Within DFT-PBEsol, Fe2PtNiN (P4/mmm, No. 123) is found to have a bulk modulus of 246 GPa. Within r²SCAN+D3(BJ), SiSb (R3m) is found to have a bulk modulus of 30 GPa. Au$_{3}$Pd (I4/mmm) was studied in hybrid DFT (HSE06), where its bulk modulus equals 153 GPa. W$_{2}$MoGe$_{6}$ (C222) was studied in DFT-PBEsol, where its bulk modulus equals 186 GPa.